First-principles data

hybrid DFT (HSE06) gives Z-phase TaCrN [P4/nmm] a volume of 10.9 Å³/atom.

optB88-vdW predicts that ordered In0.4Ga0.4Al0.2Sb [I-4m2] has a volume of 33.0 Å³/atom.